r2SCAN+rVV10 predicts that Ba₃Tl₄Sb₄ (Immm) has a Ba 5d projected DOS at the Fermi level (states/eV per Ba atom) of 0.075, a Tl 6s projected DOS at the Fermi level (states/eV per Tl atom) of 0.098, a Tl 6p projected DOS at the Fermi level (states/eV per Tl atom) of 0.13, a Sb 5s projected DOS at the Fermi level (states/eV per Sb atom) of 0.024 and a Sb 5p projected DOS at the Fermi level (states/eV per Sb atom) of 0.16.
r2SCAN meta-GGA gives Ni₂AuGa (P4/mmm) a Ni 3d projected DOS at the Fermi level (states/eV per Ni atom) of 0.49, an Au 5d projected DOS at the Fermi level (states/eV per Au atom) of 0.085, a Ga 4s projected DOS at the Fermi level (states/eV per Ga atom) of 0.071 and a Ga 4p projected DOS at the Fermi level (states/eV per Ga atom) of 0.097.
r2SCAN meta-GGA predicts that ZrRh₄Sn₆ (I-42m) has a Zr 4d projected DOS at the Fermi level (states/eV per Zr atom) of 0.88, a Rh 4d projected DOS at the Fermi level (states/eV per Rh atom) of 0.44, a Sn 5s projected DOS at the Fermi level (states/eV per Sn atom) of 0.032 and a Sn 5p projected DOS at the Fermi level (states/eV per Sn atom) of 0.24.
r2SCAN meta-GGA gives Ir₄Al₈B (I4₁/acd) an Ir 5d projected DOS at the Fermi level (states/eV per Ir atom) of 0.28, an Al 3p projected DOS at the Fermi level (states/eV per Al atom) of 0.28 and a B 2p projected DOS at the Fermi level (states/eV per B atom) of 0.21.
r2SCAN meta-GGA predicts that GdPt₂Si (Pnma) has a Gd 5d projected DOS at the Fermi level (states/eV per Gd atom) of 0.47, a Gd 4f projected DOS at the Fermi level (states/eV per Gd atom) of 0.022, a Pt 5d projected DOS at the Fermi level (states/eV per Pt atom) of 0.17 and a Si 3p projected DOS at the Fermi level (states/eV per Si atom) of 0.27.
r2SCAN meta-GGA gives HfGa₃ (Pm-3m) a Hf 5d projected DOS at the Fermi level (states/eV per Hf atom) of 0.42, a Ga 4s projected DOS at the Fermi level (states/eV per Ga atom) of 0.099 and a Ga 4p projected DOS at the Fermi level (states/eV per Ga atom) of 0.18.
r2SCAN meta-GGA predicts that Sc₄Rh₂PdSn (R-3m) has a Sc 3d projected DOS at the Fermi level (states/eV per Sc atom) of 0.46, a Rh 4d projected DOS at the Fermi level (states/eV per Rh atom) of 0.48, a Pd 4d projected DOS at the Fermi level (states/eV per Pd atom) of 0.24, a Sn 5s projected DOS at the Fermi level (states/eV per Sn atom) of 0.031 and a Sn 5p projected DOS at the Fermi level (states/eV per Sn atom) of 0.29.
r2SCAN meta-GGA gives ScMoRh6 (P4/mmm) a Sc 3d projected DOS at the Fermi level (states/eV per Sc atom) of 0.23, a Mo 4d projected DOS at the Fermi level (states/eV per Mo atom) of 0.42 and a Rh 4d projected DOS at the Fermi level (states/eV per Rh atom) of 0.53.